Within PBE+D3, the (10-10) surface of CaHgSb (space group P-62m) (13.8 Å film) (remark: doubtful) is found to have a mean density of states in a window of roughly ±0.2 eV centred on EF of 0.273 states/eV per atom.

Within r²SCAN+rVV10, an orthorhombic titanium monosilicide(100) slab (space group #65) (3.6 Å film) is found to have a mean density of states in a window of roughly ±0.2 eV centred on EF of 0.951 states/eV per atom.

a hexagonal NbHfN2(11-20) slab (space group #187) (6.1 Å film) was studied in DFT-PBE, where its mean density of states in a window of roughly ±0.2 eV centred on EF equals 0.492 states/eV per atom.

FeB-type NiY was studied in DFT-PBE (remark: doubtful: the k-mesh, or the interpolation on it, may be too coarse), where its mean density of states in a window of roughly ±0.2 eV centred on EF equals 0.750 states/eV per atom.

Within DFT-PBEsol, monoclinic Mo5Ti2 (space group #12) is found to have a mean density of states in a window of roughly ±0.2 eV centred on EF of 0.835 states/eV per atom.

a monoclinic FeCo(010) slab (space group #11) (12.0 Å film) was studied in DFT-PBE, where its mean density of states in a window of roughly ±0.2 eV centred on EF equals 0.904 states/eV per atom, its spin polarization around the Fermi energy equals -68.15 % and its largest local spin magnetic moment μ_spin equals 2.811 μB.

Within DFT-r2SCAN, a tetragonal Ti4CN3(110) slab (space group #123) (4.2 Å film) is found to have a mean density of states in a window of roughly ±0.2 eV centred on EF of 0.467 states/eV per atom.

monoclinic Cu4Ni (space group #12) was studied in LDA (VWN), where its mean density of states in a window of roughly ±0.2 eV centred on EF equals 0.433 states/eV per atom.